Simulation summary

HSE06 hybrid DFT gives spinel CdIn₂O₄ a computed widest band gap in the vicinity of the Fermi level of 2.543 eV and a computed energy of the lowest unoccupied state relative to the highest occupied state of 2.543 eV.
DFT (PBEsol) gives a neutral copper-site vacancy (VCu) (next to 3 Ag, 2 Au and 3 Sn) in Au₄AgCu₂Sn₅ (space group P3m1, No. 156) (36 atoms per supercell) a D(E) averaged from about 0.4 eV below to about 0.4 eV above EF of 0.392 states/eV per atom.
DFT-LDA gives the (10-10) surface of ReB2-type RuB2 (space group P63/mmc) (10.0 Å film) an E_vac − EF of 5.2 eV.
MACE-MPA-0 (machine-learned potential) gives Ni₂PtI₉ (space group P3, No. 143) (remark: doubtful: the cell and its end members may not have kept one structure) an energy of mixing ΔE_mix (reference states: PtI₃ and NiI₃, both in space group P321) of -12.05 meV per atom.
LDA (VWN) predicts that a sheet of CaZnAsCl (space group R-3m) (2 layers) has a computed VBM–CBM gap of 0.8 eV.
DFT (PBEsol) predicts that the (100) surface of MgBeZn₂O₄ (space group I-42m, No. 121) (film thickness 6.6 Å) has a surface energy per unit area of 2.8 J m⁻².
DFT (PBEsol) gives the (100) surface of SrZn₂AlSi (space group I4mm, No. 107) (film thickness 10.6 Å) a surface energy per unit area of 1.0 J m⁻².
DFT (PBEsol) predicts that MoNb₂W₅ (space group Cmcm, No. 63) has a cell volume per atom of 16 Å3/atom.
DFT-LDA predicts that a neutral V vacancy in V3P (space group Pm-3n) (32-atom cell, V-rich) (remark: doubtful: it includes the strain energy of another functional's geometry) has a formation energy E_f of 2.8 eV.
DFT (PBEsol) gives a film with its surfaces parallel to the (100) planes of Zr₂Co₂Sn (thickness ≈ 11 Å, indices referred to the ordered cell, Fe substituted for the outermost Co) a computed VBM–CBM gap of 0.0 eV.
HSE06 hybrid DFT predicts that a neutral scandium-site vacancy (VSc) in Sc₂Pd₂Ag (space group P4/mbm, No. 127) (30-site supercell, all Δμ = 0 relative to the elemental phases) (remark: doubtful: it includes the strain energy of another functional's geometry) has a formation energy E_f of 2.4 eV.
HSE06 hybrid DFT predicts that the (110) surface of La₅Ga₄Al (space group P4/mmm, No. 123) (film thickness 10.5 Å) has an E_vac − EF of 2.8 eV.